Calculated properties

Calculations on tetragonal zirconium nickel germanide ZrNi4Ge2 (space group P4_2/mnm, tetragonal) with DFT-LDA yield a theoretical band gap of 0.0 eV.
Calculations on monoclinic CN16O23UZr23 (space group Pm, monoclinic) with r2SCANh yield a theoretical band gap of 2.6 eV.